DFT results

compound, space group, system, method, remark, result
reaction Co(iPr-dad)2* → Co(CH3CH(CH3)NCHCNCH(CH3)CH3)(iPr-dad)* + H* on Si-terminated CoSi2(111) precovered with 4.0 CH3 per nm², -, "1.49 nm² cell, iPr-dad: 1,4-diisopropyl-1,4-diazabutadiene", rev-vdW-DF2, "this method missed its lab check on clean surfaces' barriers; the layer rearranges into a higher form than its reference, and a lower one may exist", "activation energy from the adsorbed reactant 0.68 eV; ΔΔE_TS (covered − clean, each vs. gas phase) 0.37 eV"
"initially bare β-Si3N4(10-10), after replacing 3.0 N per nm² by 3 Br each", -, "removal of one surface atom as SiBr4(g), 1.32 nm² cell", r2SCAN+rVV10, "not checked against measurements; a rebuilt layer, which a real surface needn't reach; an upper bound; this coverage is unstable against its neighbours, or a lower structure was missed", "removal energy at the easiest site found, with any ligands taken from the surface 5.92 eV"
wurtzite GaN, P63mc, "Ge on Ga's site next to Mn on Ga's site, charge +1, spin 2, about C1 symmetry, nucleus: Ga with 4 N at 1.93 to 1.95 Å, 3.21 Å from the atom with the most spin", DFT-HSE06, the isotropic part lacks core polarization, smallest-magnitude principal value of the ⁶⁹Ga hyperfine tensor 13.4 MHz; gallium-69 hyperfine parameter along the principal axis of second-strongest coupling 14.3 MHz; gallium-69 hyperfine parameter along the principal axis of strongest coupling 16.9 MHz
6-layer MoS₂ film with layer sequence AbA CaC AbA BcB CaC AbA, -, "registry given bottom first, anions in caps", r2SCAN+rVV10, not checked against measurements, layer 5 character of the conduction-band minimum (bottom layer = 1) 0.00 %; layer 6 character of the conduction-band minimum (bottom layer = 1) 0.00 %
2-electron reduction of [Te(OH)₆] to [TeO₃]²⁻ in water with release of 3 H₂O, -, -, PBE0-D3(BJ)/SMD//B3LYP-D4 with 12 explicit outer waters, the method's mean absolute error on like measurements is 0.19 V, standard potential E° vs. SHE 0.59 V
Ruddlesden-Popper form of Ca₅Ti₄O₁₃, -, "Cmc2_1 (No. 36), relaxed to zero stress, a ≤ b along the ideal RP parent axes", PBEsol on r2SCAN+rVV10 geometries, not checked against measurements, mean Z*_aa(Ca) 2.41 e; average Born dynamical charge of Ca along b 2.41 e; mean Ca Born charge Z* parallel to the c axis 2.55 e; mean Z*_aa(Ti) 6.85 e; average Born dynamical charge of Ti along b 6.85 e; mean Ti Born charge Z* parallel to the c axis 6.27 e
distorted form of the adsorbate-free c-TaN(100) surface, -, "O atom (bonded to C; one of 2 alike) of intact adsorbed dicobalt hexacarbonyl tert-butylacetylene, surface coverage 0.65 nm⁻²", r2SCAN on r2SCAN+rVV10 geometries, "the thin slab distorts; the surface is metastable, as it has a lower form; a lower magnetic state wasn't used; partly dissociated, with a bond stretched by over 18%", Q_Bader of O (ground state) -1.16 e
"baddeleyite-type (P21/c) ZrO₂ with Ca substituting 3.12% of the cations, dopant-compensating vacancies on 1.56% of the O sites and additional uncompensated vacancies on 3.12% of the O sites", -, "zero external stress, random alloy modelled by one Zr₃₁CaO₆₁ SQS", HSE06 on r2SCAN+rVV10 geometries, not checked against measurements; a structure wasn't relaxed in its final electronic state, calculated E_gap (counting any defect levels) 1.14 eV
a-InGaZnO (In:Ga:Zn = 1:2:1), -, "Zn atom (bonded to 5 O; 3.37 Å from the defect) at interstitial H (charge -1; as H on metal; nearest metals Ga at 1.6 Å, Zn at 2.2 Å, Zn at 2.6 Å, Ga at 3.1 Å and Ga at 3.2 Å)", DFT-r2SCAN, "not checked against measurements; a learned potential made the glass; usually not the lowest form at this charge; includes a lasting rearrangement of the glass; without the cell's charged background, about 0.2 eV higher per unit of positive charge; with the core hole its sign may differ", "Zn 1s binding energy shift in the initial-state approximation, relative to the Zn mean in the pristine film -0.57 eV; change in the atom's initial-state Zn 1s binding energy on introducing the defect -0.46 eV"
clean (0001) face of AlN in the (2×2) aluminum-adatom phase, -, "reaction AsH3(g) → AsH2* + H* (dissociative adsorption; AsH2 goes to the Al rest atom and H to the Al adatom) at an adatom and the nearest rest atom (bare Al and bare Al), 1.00 nm² supercell", r2SCAN+rVV10, -, TS bond length of the new As-Al bond 2.49 Å; TS bond length of the new H-Al bond 2.14 Å; TS bond length of the scissile As-H bond 1.70 Å; saddle-point imaginary-mode frequency (lower bound) 768 1/cm
amorphous SiO₂ with a surface F coverage of 4.1 nm⁻², -, "etch step (*O)SiF3 + CF2(g) → SiF3-CF2-*O (CF2 inserting into the Si-O back bond; once the site has reacted with 2 HF), site Si initially bonded to F (1.56 Å), F (1.57 Å), F (1.57 Å) and O (1.60 Å), breaking the 1.60 Å bond, 1.45 nm² cell", r2SCAN+rVV10, "one edge is a state of the slab's back; one patch of a glass that a learned potential made; one site of one small amorphous model; the surface is metastable, as it has a lower form", HOMO level of the slab before the etch step (E_vac = 0) -8.70 eV; lowest unoccupied orbital energy of the initial slab on the absolute vacuum scale -2.14 eV
strained Si pseudomorphic on Si₀.₇₅Ge₀.₂₅(001), -, "Si atom (bonded to 1 H at 1.67 Å, 3 Si at 2.34 Å and 1 Ge at 2.59 Å; bonded to the added H; 7.8 Å into the Si0.75Ge0.25 from the other interface) at interstitial H (charge -1; 7.7 Å into the Si0.75Ge0.25 from the interface) in a stack", PBEsol ΔSCF on HSE06 geometries, atoms' shifts narrowly missed their lab check; one small model of the interface; the frozen core made Si's shifts 12% too large in test molecules, "Si 2p core-level shift (CLS) referenced to the same atom in the defect-free cell -0.39 eV; Si 2p core-level shift in the initial-state approximation, with respect to the same atom in the absence of the defect -0.43 eV; final-state relaxation contribution to the Si 2p BE shift vs. the same atom with no defect 0.04 eV"
single Co adatom on Ta(110) with both in-plane lattice constants reduced by 3%, -, -, transition-state theory on RPBE with r2SCAN+rVV10's prefactor, not checked against measurements; functionals disagree on its spin, hopping rate per path in the easiest direction at 25 °C 13000 s⁻¹; hopping rate per path in the easiest direction at 100 °C 610000 s⁻¹; hopping rate per path in the easiest direction at 250 °C 4.8e+07 s⁻¹; hopping rate per path in the easiest direction at 400 °C 5.4e+08 s⁻¹
amorphous InGaZnO₄ with 6.9 OH/nm², -, "band of the twist of SiH2 bonded to two O (mixed with the bend of OH bonded to two Zn; one mode per cell) at the reacting site after the step O-H* + O-SiH2(NHtBu)* → (O)2SiH2* + tBuNH2 (earlier: SiH2(NHtBu)2 binds at O-H and loses NHtBu as tBuNH2), cell area 1.2 nm²", rev-vdW-DF2, "such values missed their lab check in r2SCAN+rVV10; one small patch, and a learned potential made the glass; the product may have lower forms", ω_harm 713 1/cm
ZB GaAs, -, "N atom occupying an As lattice site complexed with a Sn atom occupying a Ga lattice site, most stable geometry for each charge state", DFT-HSE06, -, "change in charged-state formation energy at E_F = VBM, q = -1, hydrostatic ΔV/V = -1.5% -75 meV; change in charged-state formation energy at E_F = VBM, q = -1, hydrostatic ΔV/V = +1.5% 67 meV; strain-induced change in formation energy of the defect in charge state -1 with the Fermi level at the valence band maximum, most favourable orientation, (001) biaxial strain of -2% -242 meV; strain-induced change in formation energy of the defect in charge state -1 with the Fermi level at the valence band maximum, most favourable orientation, (001) biaxial strain of +2% -68 meV; strain-induced shift in formation energy for the lowest-energy defect orientation, uniaxial stress along [110], -1% strain, q = -1, E_F = E_VBM -145 meV; strain-induced shift in formation energy for the lowest-energy defect orientation, uniaxial stress along [110], +1% strain, q = -1, E_F = E_VBM -72 meV"
amorphous HfO₂ with a surface OH density of 6.7 nm⁻², -, "reaction O-AlMeCl* + H2O → O-AlCl(OH)* + CH4 (co-reactant's ligand exchange; following O-H* + AlMe2Cl → O-AlMeCl* + CH4; the grafted Al is bonded to one O and one OH of the surface), 1.19 nm² supercell", RPBE//r2SCAN+rVV10, r2SCAN+rVV10 missed its lab check on barriers; one patch of a glass that a learned potential made; the barrier may be largely the molecule's release from another site, intrinsic activation energy (adsorbed state to transition state) 1.11 eV; E_TS relative to the separated reactants 0.97 eV; reverse barrier height measured from the adsorbed product state 2.09 eV
an O vacancy with 2 N in place of 2 O beside it near the interface of orthorhombic Hf0.5Zr0.5O2(100) on amorphous SiO2, -, 0.3 Å into the orthorhombic Hf0.5Zr0.5O2 from interface 1, DFT-r2SCAN, one site in one model; the defect moves or rebonds away from this site; the same calculation in HSE06 missed its lab check, CTL (+6/+5) relative to the o-Hf₀.₅Zr₀.₅O₂ VBM 0.29 eV
amorphous In-Ga-Zn oxide (In:Ga:Zn = 2:3:1), -, "O atom (bonded to 1 In and 2 Ga; 3.38 Å from the defect) at interstitial H (charge +1; as a hydroxyl; nearest metals Zn at 2.3 Å, Zn at 2.4 Å, Ga at 2.4 Å, Ga at 2.5 Å and In at 3.0 Å)", HSE06 on r2SCAN geometries, such values missed their lab check; a learned potential made the glass, oxygen-17 quadrupolar coupling C_Q 3.68 MHz
gaseous YCl3(NMe3), -, name: trichloro(trimethylamine)yttrium, ωB97M-V//ωB97X-D3(BJ), -, negative of the cation's reorganisation energy from the neutral geometry (cation fragments into a loose complex) -1.79 eV
interstitial O at the interface between SiO₂ and Si₀.₇₅Ge₀.₂₅(110) strained to the Si lattice, -, "1.8-Å depth in Si₀.₇₅Ge₀.₂₅ relative to interface 1, 2 Si first neighbours at q = 0 versus 2 at q = -2", DFT-HSE06, one site in one model; one charge is only metastable; this method missed its lab check; includes rebonding, "defect level above the Si₀.₇₅Ge₀.₂₅ VBM for a change of charge from -2 to -1 with atoms frozen in the initial-state geometry 0.72 eV; relaxation energy after the vertical transition from charge -2 to -1 0.53 eV; offset ΔQ of the potential energy minima in the configuration coordinate diagram, -1/-2 4.7 amu^½ Å"
substitutional Mn on the Co site at the coincidence-site interface of Si-terminated CoSi₂(111) and Si-terminated 3C-SiC(111), -, "solute at its lowest-energy site, one per 1.10 nm², with SiC strained 1.5% and 1.5% to fit a 9:13 surface-cell match at 13.9° rotation", DFT-r2SCAN, "an idealized interface, with no sites tried inside the SiC", shortest Mn-Si distance from the solute 2.37 Å; shortest Mn-Co distance from the solute 3.18 Å; net Bader charge of the Mn solute 0.21 e; Hirshfeld spin moment of the Mn solute 2.47 Bohr magnetons; Voronoi cell volume of the Mn solute 13.9 Å3
InN in the P63mc structure containing 4.5×10²⁰ tin impurities per cubic centimeter on 1.39% of the indium lattice positions, -, "periodic dopants in the neutral charge state, lattice vectors of the r2SCAN-relaxed undoped host, spin-orbit effects omitted", LAK on r2SCAN geometries, not checked against measurements, penetration of the Fermi level into the conduction band 1.179 eV
pristine (111) facet of Ag, -, "ordered monolayer of the carboxylic acid C3H6O2 (R-COOH → RCOO* + ½ H2, R = ethyl), coverage 4.63 molecules nm⁻², 1 per surface cell", rev-vdW-DF2, -, average number of bonds to the surface 2 per molecule; mean d(O_mol–Ag_surf) 2.21 Å
pristine Mo(110) slab, -, "band of the C-H stretch of CH3 bonded to Al and Mo (the higher in wavenumber of 2 such; one mode per cell) at the reacting site after the step AlMe3 → AlMe2* + Me*, cell area 1.1 nm²", rev-vdW-DF2, not checked against measurements; the product may have lower forms, absolute IR intensity A per cell (E-field perpendicular to the surface) 3.5 km/mol